First-principles data

formula, space group, functional, result
rhombohedral CuMn3O8, "R-3m, no. 166", r2SCAN+U+rVV10, dNN(Mn–O) 1.90 angstrom; dNN(Cu–O) 1.92 angstrom
AgPSe3F6, C2/m, r2SCAN+rVV10, dNN(P–F) 1.60 angstrom; first-neighbor distance r(Se–Se) 2.35 angstrom; dNN(Ag–Se) 2.61 angstrom
cubic ZrMoFe4, "F-43m, no. 216", r2SCAN, first-neighbor distance r(Fe–Fe) 2.44 angstrom; dNN(Mo–Fe) 2.88 angstrom; dNN(Zr–Fe) 2.88 angstrom
rhombohedral NaLaIn2Br6, "R3, no. 146", r2SCAN+rVV10, dNN(Na–Br) 2.89 angstrom; dNN(La–Br) 2.92 angstrom; dNN(In–Br) 3.30 angstrom
C6N3S2F4, C2/c, r2SCAN+rVV10, dNN(C–N) 1.31 angstrom; dNN(C–F) 1.32 angstrom; first-neighbor distance r(C–C) 1.39 angstrom; dNN(N–S) 1.62 angstrom
Fe2P-type Pd2Ge, -, r2SCAN, dNN(Pd–Ge) 2.47 angstrom
hexagonal LiYbBi, "P6_3mc, no. 186", r2SCAN+rVV10, dNN(Li–Bi) 2.76 angstrom; dNN(Li–Yb) 3.13 angstrom; dNN(Yb–Bi) 3.20 angstrom
trigonal Rb2LuScS4, "P-3m1, no. 164", r2SCAN+rVV10, dNN(Sc–S) 2.63 angstrom; dNN(Lu–S) 2.68 angstrom; dNN(Rb–S) 3.26 angstrom
orthorhombic La3Ni3Ge2, "Cmcm, no. 63", r2SCAN, dNN(Ni–Ge) 2.37 angstrom; first-neighbor distance r(Ni–Ni) 2.43 angstrom; dNN(La–Ni) 2.96 angstrom
orthorhombic Ra2U2O7, "Imma, no. 74", r2SCAN+U, dNN(U–O) 2.05 angstrom; dNN(Ra–O) 2.64 angstrom
tetragonal Bi2AmO4Br, "P4/mmm, no. 123", r2SCAN, dNN(Bi–O) 2.24 angstrom; dNN(Am–O) 2.45 angstrom; dNN(Bi–Br) 3.50 angstrom
monoclinic Cs2TlPb2F7, "C2/m, no. 12", r2SCAN, dNN(Pb–F) 2.32 angstrom; dNN(Cs–F) 2.87 angstrom; dNN(Tl–F) 2.93 angstrom